{"formula": "B27 TiSi", "case": "(001) facet, 19.9 Å thin film", "xc": "r2SCAN", "electron work function [eV]": 4.1}
{"formula": "monoclinic InSe", "sg": "C2/m", "case": "nanosheet, 1-layer", "xc": "PBE+D3(BJ)", "average nearest-neighbor distance [Å]": 2.665, "thickness t measured between outermost atomic centres [Å]": 3.426, "lattice constant a [Å]": 4.032, "b-axis length [Å]": 11.09}
{"formula": "orthorhombic Ga₂AsCl", "sg": "Pmn2₁", "xc": "PBEsol", "lattice constant a [Å]": 3.945, "b-axis length [Å]": 5.708, "unit-cell edge length c [Å]": 9.238, "D_calc [g cm⁻³]": 3.989, "average nearest-neighbor distance [Å]": 2.426, "mean separation ⟨d⟩ between chlorine and its 3 closest neighbors [Å]": 2.539}
{"formula": "B2 GaCo", "sg": "Pm3̄m", "case": "(110) facet, 12.2 Å thin film", "xc": "WC", "calculated electronic band gap [eV]": 0.0}
{"formula": "tetragonal Ge₅C", "sg": "I4̄m2", "xc": "PBE", "average DOS within approximately ±0.2 eV of the Fermi level [states/eV per atom]": 0.111}
{"formula": "hexagonal WMoS₄", "sg": "P6̄m2", "case": "N(S) center (next to 3 W), 1 in every 16 substituted", "xc": "r²SCAN+rVV10", "calculated energy gap between occupied and unoccupied states [eV]": 0.000}
{"formula": "orthorhombic Pb₄Sn₂Sb₂O₁₃", "sg": "Imm2", "xc": "LDA", "calculated electronic band gap [eV]": 1.2}
{"formula": "monoclinic SiGe₅N₈", "sg": "Pm", "case": "Va(Ge)[0] center (site 2 of 5), calculated in a cell of 28 atoms", "xc": "PBE", "remark": "doubtful", "maximum local spin moment [μB]": 0.693}